Calculations on Se_{O} in o-HfO2 (Pca2_1, No. 29) (4a site, nearest neighbours 3 Hf + 1 O, d_avg = 2.21 Å) with DFT-r2SCAN (remark: may be far off, from a poor partition) yield a Bader charge on Se for defect charge state q = +4 of 0.81 e, a Bader charge on Se for defect charge state q = +2 of -0.08 e and a Bader charge on Se for defect charge state q = 0 of -1.03 e.